First-principles data

interstitial K in amorphous Si<sub>2</sub>N<sub>2</sub>O, q = +1, mean over supercells by r2SCAN+rVV10 on r2SCAN geometries (remark: not checked against measurements; a learned potential made the glass; the guest binds to a flaw of the glass in some cells) → migration barrier over 10 Å from the lowest-energy site 5.17 eV
single Li impurity atom in amorphous BN with sp² bonding, q = +1, mean over supercells by r2SCAN+rVV10 on r2SCAN geometries (remark: not checked against measurements; the glass is a bond-switching model) → migration barrier over 10 Å from the lowest-energy site 1.40 eV
interstitial Ba atom in amorphous hydrogenated silicon nitride, a-SiN:H, containing 20 at.% H, q = 0, mean over supercells by HSE06 on r2SCAN geometries (remark: not checked against measurements; the glass is a bond-switching model; a lower path may be missing; may be too low, as a lower state was found) → migration barrier over 10 Å from the lowest-energy site 4.03 eV
extra ruthenium atom in porous organosilicate glass (SiCOH) with a 2:3 methyl-to-Si ratio, q = 0, mean over supercells by r2SCAN (remark: not checked against measurements; the glass is a bond-switching model; charge or spin leaves the guest in some cells; an electronic state is unsure; a lower path may be missing; a saddle is unconfirmed) → migration barrier over 10 Å from the lowest-energy site 3.81 eV
an extra Bi atom in amorphous SiO2, charge 0, mean over cells by HSE06 on r2SCAN geometries (remark: not checked against measurements; a learned potential made the glass; charge or spin leaves the guest in some cells) → migration barrier over 10 Å from the lowest-energy site 2.23 eV
interstitial Al in amorphous TiO<sub>2</sub>, q = +3, mean over supercells by DD-PBE0 on r2SCAN geometries (remark: not checked against measurements; a learned potential made the glass) → migration barrier over 10 Å from the lowest-energy site 2.29 eV
isolated Zn atom dissolved in bond-switching-generated amorphous SiO<sub>2</sub> of standard density, q = 0, mean over supercells by r2SCAN (remark: not checked against measurements; the glass is a bond-switching model) → migration barrier over 10 Å from the lowest-energy site 1.03 eV
an extra Cu atom in amorphous Y2O3, charge 0, mean over cells by PBEsol on r2SCAN geometries (remark: not checked against measurements; a learned potential made the glass; charge or spin leaves the guest in some cells) → migration barrier over 10 Å from the lowest-energy site 2.57 eV
single Mo impurity in organosilicate low-k glass (SiCOH) with one methyl group for each three Si, q = 0, mean over supercells by PBEsol on r2SCAN geometries (remark: not checked against measurements; the glass is a bond-switching model; a saddle is unconfirmed; a lower path may be missing) → migration barrier over 10 Å from the lowest-energy site 2.33 eV
an extra Na atom in amorphous Na2Si2O5, charge +1, mean over cells by r2SCAN+rVV10 on r2SCAN geometries (remark: not checked against measurements; a learned potential made the glass) → migration barrier over 10 Å from the lowest-energy site 0.90 eV
Li dissolved interstitially in low-k organosilicate glass (SiCOH) with two CH3 groups for every three Si, q = +1, mean over supercells by r2SCAN+rVV10 on r2SCAN geometries (remark: not checked against measurements; the glass is a bond-switching model) → migration barrier over 10 Å from the lowest-energy site 0.84 eV
interstitial Mo in amorphous Ga<sub>2</sub>O<sub>3</sub>, q = +4, mean over supercells by r2SCAN+rVV10 on r2SCAN geometries (remark: not checked against measurements; a learned potential made the glass; a saddle is unconfirmed; a lower path may be missing) → migration barrier over 10 Å from the lowest-energy site 5.26 eV
one excess Mo atom in amorphous carbon hydrogenated to 36 at.% H, q = 0, mean over supercells by PBEsol on r2SCAN geometries (remark: not checked against measurements; the glass is a bond-switching model; a lower path may be missing; an electronic state is unsure) → migration barrier over 10 Å from the lowest-energy site 4.13 eV
interstitial La in amorphous SiO<sub>2</sub>, q = +1, mean over supercells by r2SCAN (remark: this method missed its lab check; a learned potential made the glass; a lower path may be missing; an electronic state is unsure; a saddle is unconfirmed) → migration barrier over 10 Å from the lowest-energy site 2.85 eV
interstitial Al in amorphous WO<sub>3</sub>, q = +3, mean over supercells by HSE06 on r2SCAN geometries (remark: not checked against measurements; a learned potential made the glass; a lower path may be missing) → migration barrier over 10 Å from the lowest-energy site 2.94 eV
an extra Li atom in amorphous Ga2O3, charge +1, mean over cells by DD-PBE0 on r2SCAN geometries (remark: not checked against measurements; a learned potential made the glass) → migration barrier over 10 Å from the lowest-energy site 1.95 eV
an extra Na atom in amorphous Y2Si2O7, charge +1, mean over cells by HSE06 on r2SCAN geometries (remark: not checked against measurements; a learned potential made the glass; a lower path may be missing) → migration barrier over 10 Å from the lowest-energy site 2.62 eV
Cu_i in a-SiOCN:H (11% H), q = +1, mean over supercells by r2SCAN (remark: not checked against measurements; the glass is a bond-switching model) → migration barrier over 10 Å from the lowest-energy site 1.25 eV
an extra La atom in amorphous sp²-bonded BN, charge +1, mean over cells by DD-PBE0 on r2SCAN geometries (remark: not checked against measurements; the glass is a bond-switching model; charge or spin leaves the guest in some cells; an electronic state is unsure; a lower path may be missing) → migration barrier over 10 Å from the lowest-energy site 4.13 eV
interstitial Pb in amorphous Al<sub>2</sub>O<sub>3</sub>, q = +2, mean over supercells by DD-PBE0 on r2SCAN geometries (remark: not checked against measurements; a learned potential made the glass; a lower path may be missing) → migration barrier over 10 Å from the lowest-energy site 4.55 eV
interstitial Zn in amorphous TiO<sub>2</sub>, q = +2, mean over supercells by HSE06 on r2SCAN geometries (remark: not checked against measurements; a learned potential made the glass) → migration barrier over 10 Å from the lowest-energy site 2.08 eV
extra Mg atom in amorphous phosphosilicate with eight Si per P, q = 0, mean over supercells by HSE06 on r2SCAN geometries (remark: not checked against measurements; the glass is a bond-switching model; a lower path may be missing) → migration barrier over 10 Å from the lowest-energy site 2.99 eV
one excess Na atom in amorphous carbon hydrogenated to 36 at.% H, q = 0, mean over supercells by r2SCAN (remark: not checked against measurements; the glass is a bond-switching model; charge or spin leaves the guest in some cells) → migration barrier over 10 Å from the lowest-energy site 1.12 eV
interstitial Na in amorphous TeO<sub>2</sub>, q = +1, mean over supercells by HSE06 on r2SCAN geometries (remark: not checked against measurements; a learned potential made the glass) → migration barrier over 10 Å from the lowest-energy site 1.21 eV
interstitial Li in amorphous WO<sub>3</sub>, q = +1, mean over supercells by HSE06 on r2SCAN geometries (remark: not checked against measurements; a learned potential made the glass) → migration barrier over 10 Å from the lowest-energy site 0.97 eV
interstitial Ru in amorphous MgSiO<sub>3</sub>, q = 0, mean over supercells by r2SCAN (remark: not checked against measurements; a learned potential made the glass; a lower path may be missing) → migration barrier over 10 Å from the lowest-energy site 1.83 eV
excess Bi atom dissolved in fluorosilicate glass (SiOF) at 7% F, q = 0, mean over supercells by r2SCAN+rVV10 on r2SCAN geometries (remark: not checked against measurements; the glass is a bond-switching model; charge or spin leaves the guest in some cells) → migration barrier over 10 Å from the lowest-energy site 1.96 eV
an extra Zn atom in amorphous Al2SiO5, charge +2, mean over cells by HSE06 on r2SCAN geometries (remark: not checked against measurements; a learned potential made the glass) → migration barrier over 10 Å from the lowest-energy site 2.26 eV
added Cu atom in borophosphosilicate glass, 3 B + 2 P per 14 Si, q = +1, mean over supercells by r2SCAN+rVV10 on r2SCAN geometries (remark: not checked against measurements; the glass is a bond-switching model; a lower path may be missing) → migration barrier over 10 Å from the lowest-energy site 1.69 eV
one excess Ga atom in amorphous carbon hydrogenated to 36 at.% H, q = 0, mean over supercells by r2SCAN (remark: not checked against measurements; the glass is a bond-switching model; charge or spin leaves the guest in some cells; a lower path may be missing) → migration barrier over 10 Å from the lowest-energy site 2.48 eV
an extra Mg atom in densified amorphous SiO2, charge +2, mean over cells by DD-PBE0 on r2SCAN geometries (remark: not checked against measurements; the glass is a bond-switching model) → migration barrier over 10 Å from the lowest-energy site 1.30 eV
interstitial Ru in amorphous ZrO<sub>2</sub>, q = 0, mean over supercells by r2SCAN+rVV10 on r2SCAN geometries (remark: not checked against measurements; a learned potential made the glass; an electronic state is unsure) → migration barrier over 10 Å from the lowest-energy site 2.47 eV